Simulation summary

compound, symmetry, system, theory, remark, result
TaSn2S3Se3, P3m1, "neutral Ta vacancy, 36-atom cell", rMS-RPBEl, -, mean density of states in a window of roughly ±0.4 eV centred on EF 0.185 states/eV per atom
Ru9Zn7Sb8, "Fm-3m, No. 225", "tin on the antimony site (Sn_Sb) (4-fold site), on 1 of 8 sublattice sites", mBEEF, doubtful: it includes the strain energy of another functional's geometry, substitution energy E_sub 0.6 eV
Fe2Pt4Ni3, C2/m, -, EAM (force field), -, bulk elastic modulus 204 GPa
Ga4Al4NP7, P1, "Cd substituting for Ga (site 1 of 4), 1 in 8", SevenNet-0 (machine-learned potential), -, substitution energy E_sub 1.0 eV
GaBPSb, Cm, "Sn substituting for Sb (site 3 of 3), 1 in 6", r2SCAN, -, mean density of states in a window of roughly ±0.4 eV centred on EF 0.095 states/eV per atom
Cd4Zn2S3Te3, "P3m1, No. 156", "gallium on the cadmium site (Ga_Cd) (site 2 of 4), on 1 of 12 sublattice sites", MS0, doubtful: it includes the strain energy of another functional's geometry, substitution energy E_sub 1.1 eV
Mg4Pd3, "R-3, No. 148", "neutral vacant magnesium site (Va_Mg) (next to 7 Mg and 7 Pd), Mg-rich limit, 28-atom supercell", HSE06, doubtful: it includes the strain energy of another functional's geometry, energy of formation 0.0 eV
Hf6RuIn2, "P-62m, No. 189", "zinc on the indium site (Zn_In), on 1 of 6 sublattice sites", r2SCAN, -, a 8.063 Å; lattice parameter c 3.347 Å; average distance from the dopant site to its 11 nearest neighbors 3.032 Å; change in average atomic volume -1.305 %
vanadium tetraphosphide, "C2/c, No. 15", -, r2SCAN, -, formation enthalpy -0.4 eV atom⁻¹
β-PtO2, Pnnm, "(100) surface, 6.7 Å film", mTASK, doubtful, electron work function 6.5 eV
Hf6C3N2O, C2/m, -, SevenNet-0 (machine-learned potential), -, mean atomic volume 12 Å³ per atom
Fe11Ge5, Pm-3m, "neutral Fe-on-Ge antisite (site 2 of 3), 32-atom cell, Ge-rich", r2SCAN+rVV10, doubtful: it includes the strain energy of another functional's geometry, energy of formation 0.1 eV